Within DFT (PBEsol), Li7TaO6 (R3) (shear strain of +2.25% between the [0001] and [11-20] directions) is found to have a median energy of the optical transitions of 8.465 eV, an energy relative to the unstrained cell of 1.105 meV/atom and a shear stress of 1.747 GPa.

Within DFT (PBEsol), LiLuH4 (I41/a) is found to have a median energy of the optical transitions of 5.999 eV and a hole mass (harmonic mean over directions) of 0.734 m_e.

Within r2SCAN meta-GGA, In3Al3P2As4 (P3m1) is found to have a median energy of the optical transitions of 4.494 eV.

Within r2SCAN meta-GGA, Ba2Sc2O5 (P21/c) is found to have a median energy of the optical transitions of 8.348 eV.